Calculated properties

compound, space group, method, result
K₃PdH₃, P4₂/mnm, r2SCAN meta-GGA, gap slope with pressure 4.7 meV/GPa; computed gap slope with log volume -0.08 eV; hydrostatic bulk modulus 16.6 GPa
C₁₂H₁₆Cl₃N₈Ru, C2/c, r2SCAN+rVV10 shifted to the HSE06 gap, refractive index at long wavelengths 1.76; electronic permittivity 3.11; refractive index at 589 nm 1.80; birefringence at long wavelengths 0.013; birefringence at 589 nm 0.030; onset of direct absorption at 1 per μm 2.38 eV